Simulation summary

wurtzite AlN in P63mc, Y-Si pair (Y_Al–Si_Al), charge 0, spin 1/2, about C1 symmetry, nucleus: Al with 4 N at 1.86 to 1.96 Å, 2.97 Å from the atom with the most spin / HSE (remark: the isotropic part lacks core polarization) / smallest-magnitude principal component of A(²⁷Al): -0.53 MHz / aluminum-27 A-tensor principal value ranked second by magnitude: -0.72 MHz / aluminum-27 A-tensor principal value with the largest magnitude: 20.2 MHz
alpha-Al2O3, Cl-C pair (Cl_O–C_Al), charge +1, spin 1/2, about C1 symmetry, nucleus: Al with 6 O at 1.83 to 1.97 Å, 2.71 Å from the atom with the most spin / HSE (remark: the isotropic part lacks core polarization) / smallest-magnitude principal component of A(²⁷Al): 35.4 MHz / aluminum-27 A-tensor principal value ranked second by magnitude: 35.8 MHz / aluminum-27 A-tensor principal value with the largest magnitude: 43.1 MHz